Compound  System  Theory  Result
[MoF₄(H₂O)₂]- (solvent: water)  octahedral, quartet  ωB97M-V/SMD//B3LYP-D4 with no outer waters  min. Mo-F Wiberg bond order (WBO) 0.44; max Wiberg BO for Mo–F bonds 0.49; Wiberg bond index (WBI) of the Mo–water bond 0.27
[MoOF₃(OH)₂]²⁻ dissolved in water  octahedral, doublet  ωB97M-V/SMD//B3LYP-D4 with no outer waters  min. Mo-F Wiberg bond order (WBO) 0.37; max Wiberg BO for Mo–F bonds 0.45; Mo–oxo bond order (Wiberg) 1.75; lowest Mo–hydroxide bond order (Wiberg) 0.64; highest Wiberg bond index (WBI) between Mo and a hydroxide ligand 0.65